r²SCAN+rVV10 gives the reaction Al-O + H2O → Al-OH + H-O of one molecule with one Al-O bond in amorphous Zr2Al2O7 (at one 1.82 Å bond picked as typical, with the attacked Al bonded to 5 O, and the leaving O to 1 Al and 2 Zr at angles of 108° and 136° to the bond, at the transition state) (remark: a learned potential made the glass; other bonds change too; the attacked bond doesn't fully break; a higher saddle may lie on the way) a partial charge of the attacked aluminum from Bader analysis of 2.50 e, a Bader charge of the leaving oxygen of -1.42 e, a Bader charge of the oxygen from the molecule of -1.42 e and a Bader charge on the transferred H atom of 0.62 e.
r²SCAN+rVV10 predicts that the reaction Al-N + H2O → Al-OH + H-N of one molecule with one Al-N bond in amorphous Al3O3N network (at one 1.87 Å bond picked for a low transition state, with the attacked Al bonded to 2 O and 2 N, and the leaving N to 4 Al at angles of 82°, 110° and 156° to the bond, at the transition state) (remark: a learned potential made the glass) has a partial charge of the attacked aluminum from Bader analysis of 2.48 e, a Bader charge of the leaving nitrogen of -2.29 e, a Bader charge of the oxygen from the molecule of -1.39 e and a Bader charge on the transferred H atom of 0.57 e.
r²SCAN+rVV10 predicts that the reaction Al-O + HBr → Al-Br + H-O of one molecule with one Al-O bond in amorphous Al2O3 network (at one 1.91 Å bond picked as typical, with the attacked Al bonded to 5 O, and the leaving O to 4 Al at angles of 91°, 92° and 156° to the bond, in the product) (remark: a learned potential made the glass; other bonds change too; the molecule falls apart with no barrier; the attacked bond doesn't fully break) has a partial charge of the attacked aluminum from Bader analysis of 2.48 e, a Bader charge of the leaving oxygen of -1.55 e, a Bader charge of the bromine from the molecule of -0.75 e and a Bader charge on the transferred H atom of 0.60 e.
r²SCAN+rVV10 predicts that the reaction Al-O + HF → Al-F + H-O of one molecule with one Al-O bond in amorphous Al2SiO5 network (at one 1.7 Å bond picked for a low transition state and for a low product, with the attacked Al bonded to 4 O, and the leaving O to 2 Al at an angle of 126° to the bond, in the product) (remark: a learned potential made the glass; other bonds change too; the molecule falls apart with no barrier; the attacked bond doesn't fully break) has a partial charge of the attacked aluminum from Bader analysis of 2.53 e, a Bader charge of the leaving oxygen of -1.51 e, a Bader charge of the fluorine from the molecule of -0.90 e and a Bader charge on the transferred H atom of 0.68 e.
r²SCAN+rVV10 predicts that the reaction Al-N + NH3 → Al-NH2 + H-N of one molecule with one Al-N bond in amorphous AlN network (at one 1.84 Å bond picked as typical, with the attacked Al bonded to 4 N, and the leaving N to 4 Al at angles of 85°, 126° and 129° to the bond, at the transition state) (remark: a learned potential made the glass; other bonds change too; the attacked bond doesn't fully break) has a partial charge of the attacked aluminum from Bader analysis of 2.43 e, a Bader charge of the leaving nitrogen of -2.25 e, a Bader charge of the nitrogen from the molecule of -1.54 e and a Bader charge on the transferred H atom of 0.43 e.
r²SCAN+rVV10 predicts that the reaction Al-O + H2O → Al-OH + H-O of one molecule with one Al-O bond in amorphous MgAl2O4 network (for one 1.78 Å Al–O linkage taken as typical, its attacked Al having 4 bonds to O and its outgoing O bridging 3 Al at 112° and 117° to the linkage, computed at the transition state) (remark: a learned potential made the glass; other bonds change too; the attacked bond doesn't fully break; a higher saddle may lie on the way) has a partial charge of the attacked aluminum from Bader analysis of 2.50 e, a Bader charge of the leaving oxygen of -1.56 e, a Bader charge of the oxygen from the molecule of -1.47 e and a Bader charge on the transferred H atom of 0.66 e.
r²SCAN+rVV10 gives the reaction Al-O + H2O → Al-OH + H-O of one molecule with one Al-O bond in amorphous HfAl2O5 network (at one 1.71 Å bond picked for a low transition state, with the attacked Al bonded to 4 O, and the leaving O to 2 Al and 1 Hf at angles of 123° and 128° to the bond, at the transition state) (remark: a learned potential made the glass; other bonds change too; the attacked bond doesn't fully break) a partial charge of the attacked aluminum from Bader analysis of 2.49 e, a Bader charge of the leaving oxygen of -1.53 e, a Bader charge of the oxygen from the molecule of -1.45 e and a Bader charge on the transferred H atom of 0.63 e.